Formula, Space group, Functional, Remark, Result
SmLa, R-3m, PET-OMat-S (machine-learned potential), -, modulus of rigidity (Hill average) 13.49 GPa; Young's modulus (Voigt–Reuss–Hill average) 34.68 GPa; elastic stiffness coefficient c11 50.07 GPa; elastic stiffness coefficient c12 18.16 GPa; elastic stiffness coefficient c13 14.31 GPa; elastic stiffness coefficient c33 49.37 GPa
WMoTe4, P-6m2, optB88-vdW, -, modulus of rigidity (Hill average) 25.05 GPa; Young's modulus (Voigt–Reuss–Hill average) 61.42 GPa; elastic stiffness coefficient c11 119.8 GPa; elastic stiffness coefficient c12 32.60 GPa; elastic stiffness coefficient c13 11.23 GPa
MoVSi, F4̄3m, MACE-MPA-0 (machine-learned potential), -, modulus of rigidity (Hill average) 22.36 GPa; Young's modulus (Voigt–Reuss–Hill average) 63.72 GPa; elastic stiffness coefficient c11 167.2 GPa; elastic stiffness coefficient c12 128.1 GPa; elastic stiffness coefficient c44 24.48 GPa; VRH Poisson's ratio 0.425
BAlN2, P-4m2, PET-MAD-S 1.6 (machine-learned potential), -, modulus of rigidity (Hill average) 190.4 GPa; Young's modulus (Voigt–Reuss–Hill average) 462.3 GPa; elastic stiffness coefficient c11 581.1 GPa; elastic stiffness coefficient c12 39.01 GPa; elastic stiffness coefficient c13 164.4 GPa; elastic stiffness coefficient c33 535.7 GPa
In3P2As, P3m1, MACE-MPA-0 (machine-learned potential), -, modulus of rigidity (Hill average) 25.50 GPa; Young's modulus (Voigt–Reuss–Hill average) 67.41 GPa; elastic stiffness coefficient c11 104.1 GPa; elastic stiffness coefficient c12 46.13 GPa; elastic stiffness coefficient c13 39.05 GPa; elastic stiffness coefficient c33 110.8 GPa
La₂GeSiO₇, Cm, SevenNet-l3i5 (machine-learned potential), -, "modulus of rigidity (Hill average) 33.51 GPa; Young's modulus (Voigt–Reuss–Hill average) 91.04 GPa; VRH Poisson's ratio 0.358; longitudinal wave speed cL in a polycrystal 5.652 km/s; speed of sound (shear waves, polycrystal) 2.656 km/s; Debye temperature ΘD from the average sound velocity 356.3 K"
Sn4Ge4SeTe7, Cm, PET-MAD-S 1.6 (machine-learned potential), -, "modulus of rigidity (Hill average) 16.35 GPa; Young's modulus (Voigt–Reuss–Hill average) 40.48 GPa; VRH Poisson's ratio 0.238; longitudinal wave speed cL in a polycrystal 2.834 km/s; speed of sound (shear waves, polycrystal) 1.661 km/s; Debye temperature ΘD from the average sound velocity 175.6 K"
Th₂SbO₂I, P4mm, r2SCAN, doubtful: it relaxed to a cell whose proportions differ from the given one's by over 8%, modulus of rigidity (Hill average) 27.30 GPa; Young's modulus (Voigt–Reuss–Hill average) 61.72 GPa; elastic stiffness coefficient c11 141.2 GPa; elastic stiffness coefficient c12 18.14 GPa; elastic stiffness coefficient c13 12.06 GPa